DFT results

potassium hexafluorogallate in I4/m, using the K3AlF6 cell parameters by PBEsol → calculated lowest direct band-gap energy E_dir 6.405 eV
Li4UO5 in I4/m by rev-vdW-DF2 → average volume per atom 10.0 Å³/atom
C8H12 in C2/c, pressure: 2 GPa by r2SCAN+D3(BJ) → hole conductivity effective mass (directional harmonic mean) 4.384 m₀
C17H15PO4 in P1 by r2SCAN+D3(BJ) → calculated bandgap 3.13 eV
SrCaFeN2 in C2/m by HSE06 → minimum first-shell coordination distance d_min of N 1.891 Å, distance from nitrogen to the furthest atom in its first coordination sphere 1.958 Å
sodium lanthanum titanate in P4/mmm by PBEsol+U (remark: doubtful) → hole conductivity effective mass (directional harmonic mean) 1.208 m₀
zinc oxide in P3m1 by LDA → calculated lowest direct band-gap energy E_dir 0.881 eV; vs expt.: ZnO (P63mc): band gap 3.4 eV (0 K)
MnIrNiAl in Pmmm by MS-B86bl (remark: doubtful: it relaxed to a cell whose proportions differ from the given one's by over 8%) → E_f -0.57 eV/atom
Sc4SnGeSe2 in P2/m by PET-OMAD-S (machine-learned potential) → average volume per atom 21.1 Å³/atom
PdPtB in P2/m, +2.25% biaxial strain in the (001) plane, other dimensions held by r2SCAN+SOC → calculated bandgap 0.00 eV
NbW5Mo in Fmm2, biaxially strained by +2% in the (010) plane, cell otherwise fixed by HSE06 → average DOS within approximately ±0.2 eV of the Fermi level 0.337 states/eV per atom
TlCu2InCl6 in R-3 by N12 (remark: doubtful) → hole conductivity effective mass (directional harmonic mean) 5.634 m₀
IrSbTe in Pmn2_1 by LAK → median energy of optical excitations 3.348 eV
Cu3AlGa2Te6 in P31m by PBEsol → average volume per atom 26.9 Å³/atom
Mg5Zr4 in I4/mmm by r2SCAN+D3(BJ) → average DOS within approximately ±0.2 eV of the Fermi level 0.602 states/eV per atom
Cu4AgAl5 in P4/mmm by r2SCAN+SOC → calculated bandgap 0.00 eV